Within HSE06, a Rh_Al center in sapphire (alumina) (charge -1, spin 1/2, about C1 symmetry, nucleus: Rh with 6 O at 2.03 to 2.21 Å, part of the defect and with the most spin) (remark: transition-metal guests' couplings missed their lab check; the orbital term is left out, and may be large) is found to have a principal ¹⁰³Rh hyperfine value (smallest in size) of -3.45 MHz, a principal ¹⁰³Rh hyperfine value (middle in size) of 76.6 MHz, a principal ¹⁰³Rh hyperfine value (largest in size) of 79.5 MHz and a core-polarization part of the isotropic ¹⁰³Rh hyperfine coupling of 16.1 MHz.